DFT (PBEsol) run on Sr₂Pt₃Sn (R3̄m), substitutional Ba on the Sr site (Ba(Sr)), 1-in-8 replacement finished: density of states within about 0.4 eV of the Fermi level = 0.456 states/eV per atom
r2SCAN-L run on Ti5Ru4Ga (P4/mmm) finished: density of states within about 0.4 eV of the Fermi level = 0.602 states/eV per atom
DFT (PBEsol) run on CaAu₂In (Fm3̄m), neutral Ca-on-Au antisite defect (Ca(Au)), 32 atoms/cell finished: density of states within about 0.4 eV of the Fermi level = 0.402 states/eV per atom
hybrid DFT (HSE06) run on YbRh6P4 (P3), S substituting for P (9-fold site), 1 in 12 finished: density of states within about 0.4 eV of the Fermi level = 0.382 states/eV per atom
r2SCAN+rVV10 run on MgYAu2 (Fm-3m), Ni substituting for Au, 1 in 16 finished: density of states within about 0.4 eV of the Fermi level = 0.504 states/eV per atom
DFT (PBEsol) run on Pd₅AuAl₆ (P2/m), substitutional In on the Pd site (In(Pd)) (site 2 of 3), 1-in-20 replacement finished: density of states within about 0.4 eV of the Fermi level = 0.255 states/eV per atom
DFT (r2SCAN) run on TaW₃Mo (Fmm2) finished: density of states within about 0.4 eV of the Fermi level = 0.433 states/eV per atom, shear modulus (Hill average) = 127.7 GPa, Young's modulus (Hill average) = 333.2 GPa, Poisson's ratio (Hill average) = 0.305, longitudinal speed of sound in a polycrystal = 5.179 km/s, transverse speed of sound in a polycrystal = 2.742 km/s
DFT (r2SCAN) run on PtAu (Pmmn) finished: density of states within about 0.4 eV of the Fermi level = 0.914 states/eV per atom, shear modulus (Hill average) = 36.06 GPa, Young's modulus (Hill average) = 102.2 GPa, Poisson's ratio (Hill average) = 0.416, longitudinal speed of sound in a polycrystal = 3.555 km/s, transverse speed of sound in a polycrystal = 1.346 km/s